Simulation summary

Formula & System & Theory & Remark & Result \\
\hline
F on O's site in a stack of monoclinic HfO2(010) between TiN(001) electrodes with 7.5 more O per nm² & 10.0 Å from the electrode's outer plane at interface 1, in the monoclinic HfO2, at a site bonded to 3 Hf, 9.4×10¹³ per cm² & HSE & one site in one model & charge state q(E$_{F}$ = E$_{F}$,electrode) 1 e; defect-to-electrode electron transfer (Bader charge analysis) 0.38; nearest-neighbor distance of the F atom, to Hf 2.16 Å; Bader charge of the F atom -0.82 e \\
N on O's site in a stack of amorphous Al$_{2}$O$_{3}$ between TiN(001) electrodes with 5.2 more O per nm² & 9.0 Å from the electrode's outer plane at interface 1, in the amorphous Al2O3, at a site bonded to 3 Al, 8.6×10¹³ per cm² & r²SCAN & one site in one model & charge state q(E$_{F}$ = E$_{F}$,electrode) 0.00 e; defect-to-electrode electron transfer (Bader charge analysis) 0.00; Bader charge of the N atom -1.70 e; nearest-neighbor distance of the N atom, to Al 1.86 Å \\
O vacancy in a stack of amorphous Al$_{2}$O$_{3}$ sandwiched between Mo(110) electrodes, with an excess of 6.2 O per nm² & 9.6 Å from the electrode's outer plane at interface 2, in the amorphous Al2O3, at a site bonded to 3 Al, 8.9×10¹³ per cm² & HSE & one site in one model & charge state q(E$_{F}$ = E$_{F}$,electrode) 0.00 e; shortest distance across the vacancy, Al-Al 2.48 Å \\